[PBEsol] Sb6 supported on 4H-SiC(0001) with one H bonded to every surface Si atom, putative global minimum, unreacted with the surface (remark: the same calculation in r2SCAN+rVV10 missed its lab check): average binding energy per atom of the supported cluster, free-atom reference (positive = bound) = 2.61 eV, fragmentation energy into adsorbed clusters of 4 and 2 atoms = 1.49 eV, fragmentation energy into adsorbed clusters of 3 and 3 atoms = 3.15 eV
[optB88-vdW//rev-vdW-DF2] the reaction (CH3)2NNH2* → N(CH3)2* + NH2* on Ru(0001) precovered with 11.8 F per nm², 1.02 nm² cell (remark: the same calculation in rev-vdW-DF2 missed its lab check on clean surfaces' barriers; the barrier may be too high, as the path starts above the reactants' lowest state): activation barrier relative to the adsorbed reactant = 1.69 eV, change in transition-state energy from the clean surface, with both energies relative to the gas = 0.88 eV
[RPBE] interstitial B at the coincidence interface of Si-terminated CoSi2(111) with bcc Ta(110), areal solute density 1/1.22 nm⁻², commensurate 5:8 surface cells, θ = 24.7°, ε(Ta) = 0.5%, -1.5% (remark: the same calculation in r2SCAN missed its lab check; an idealized interface, with no sites tried inside the Ta; it's nearly two separate defects in one place; on the faces it's nearly two separate defects; the conductor would break within itself first): Rice-Wang embrittlement energy per solute atom, signed negative for embrittlers and positive for cohesion enhancers, solute ending up on the Ta fracture surface = -0.21 eV
[CCSD(T)//ωB97X-D3(BJ)] the gas-phase dissociative electron attachment e⁻ + CuCp(OH2) → CuCp⁻ + H2O (remark: not checked against measurements; a structure keeps a stray imaginary mode): Eth (thermochemical, 0 K) = 0.18 eV
[PBEsol on HSE06 geometries] 2H-aluminum nitride, magnesium-carbon pair (MgAl–CN), charge -1, spin 1/2, about C3v symmetry, nucleus: Al with 4 N at 1.86 to 1.91 Å, 4.92 Å from the atom with the most spin, mean of 3 alike (remark: the isotropic part lacks core polarization): ²⁷Al isotropic hyperfine coupling constant = 2.11 MHz, axial part b of the aluminum-27 hyperfine interaction (A∥ = A_iso + 2b) = 0.59 MHz
[HSE06] ceria (CeO2) in Fm-3m, Ir on Ce's site (remark: this charge state isn't settled): d_min(Ir–O), q = +2 = 1.82 Å, off-center distance of the Ir dopant, charge state +2 = 0.30 Å, d_min(Ir–O), q = +1 = 2.15 Å, off-center distance of the Ir dopant, charge state +1 = 0.00 Å, d_min(Ir–O), q = 0 = 2.08 Å, off-center distance of the Ir dopant, charge state 0 = 0.00 Å
[r2SCAN] rock-salt magnesia, lithium incorporated on the magnesium sublattice (LiMg), defect charge of -1 (remark: such values missed their lab check): mean initial-state O 1s binding energy shift of 6 atoms at 2.2 Å from the defect centre, relative to the pristine crystal = -0.78 eV
[DLPNO-CCSD(T)/CBS//B3LYP-D4 plus ωB97M-V/SMD solvation] aqueous-phase silicon–oxygen bond cleavage by F⁻ in hydrogen silsesquioxane modeled as the SiH2(OSiH3)–OSiH3 cluster, 3 additional explicit H₂O, etchant at 1 mol L⁻¹, associative reaction path (remark: this method missed its lab check; rough, as its top isn't a saddle): largest free energy barrier at 25 °C measured from the reactants or any preceding minimum = 71.0 kJ/mol, lg(k/s⁻¹) per bond from Eyring theory at 25 °C and c(etchant) = 1 mol/L = 0.4